First-principles data

- ZnNiTi₂O₆ in R3: DFT (PBE) net magnetic moment μ 0.20 μ_B/atom
- GdAs in Fm-3m: DFT (PBE) net magnetic moment μ 3.51 μ_B/atom
- RhCoAs in Pnma, +3.6% uniaxial strain along [010]: DFT (r2SCAN) net magnetic moment μ 0.27 μ_B/atom
- InVP₂Cl₂ in Pm, (100)-plane biaxial strain: +0.5%: r2SCAN+rVV10 net magnetic moment μ 0.33 μ_B/atom
- MoCoP in Pnma: DFT (PBE) net magnetic moment μ 0.00 μ_B/atom
- La₃YFe₄O₁₂ in Im3̄m: DFT (LDA) net magnetic moment μ 0.50 μ_B/atom
- Co2Ni2Ag in R-3m: DFT (PBEsol) net magnetic moment μ 0.92 μ_B/atom
- Mn₆ZnGeC₂ in P4/mmm, +1.5% strain along the [001] axis, no transverse cell relaxation: DFT (PBE) net magnetic moment μ 0.80 μ_B/atom